Computed values

Calculations on Mo with optB86b-vdW yield an electronic density of states near the Fermi level (within about 0.2 eV) of 0.632 states/eV per atom and a mean magnitude of the group velocity on the Fermi surface of 7.865 10⁵ m/s.